Calculated properties

[SevenNet-l3i5 (machine-learned potential)] MgAl2HfO6 (R3): lowest optical phonon at the zone centre (negative if imaginary) = 189.2 cm⁻¹